Simulation summary

Q: What does r²SCAN give for CeCoGe2 [Cmcm]?
A: The number of 5d electrons per cerium atom in filled states is 2.3, the occupied Ce 5d band centre relative to EF is -2.71 eV, the number of 4f electrons per cerium atom in filled states is 1.1, the occupied Ce 4f band centre relative to EF is -0.43 eV, the number of 3d electrons per cobalt atom in filled states is 7.9 and the occupied Co 3d band centre relative to EF is -1.71 eV.

Q: What does r²SCAN give for Pd6GaAl [Cmmm]?
A: The number of 3p electrons per aluminum atom in filled states is 1.9 and the occupied Al 3p band centre relative to EF is -3.86 eV.